Simulation summary

B3LYP-D4/C-PCM run on first intermediate on the Si–N cleavage pathway for OH⁻ attack on the SiN_x model cluster Si(OH)3-NHSiH3 in water, 6 further explicit waters, etchant at 1 mol/L, associative path; at this point: adduct finished: Si(central)–N(leaving) bond length = 1.747 angstrom
rev-vdW-DF2 run on H migration at Cu(100) (toward the bulk), weakest-bound of 9 H adatoms per supercell (15.4 atoms/nm²), from its preferred subsurface site in the top 2.15 Å to its preferred site 2.15 to 4.3 Å below the surface, others still adsorbed (remark: not checked against measurements; a host atom moved far off its site; metastable, as a structure with another adatom moved lies lower; the saddle leads to a state with another adatom moved) finished: energy barrier for the entire pathway, neglecting zero-point vibrational energy = 0.61 eV, zero-point energy correction to the barrier = 0.05 eV, attempt frequency at 300 °C = 6.1e+12 s⁻¹